Calculations on Ga3PtNi12 (P4/mmm, #123) with r²SCAN yield an elastic tensor component C11 of 280 GPa, an elastic tensor component C12 of 172 GPa, an elastic tensor component C13 of 168 GPa, an elastic tensor component C33 of 277 GPa, an elastic tensor component C44 of 123 GPa and an elastic tensor component C66 of 128 GPa.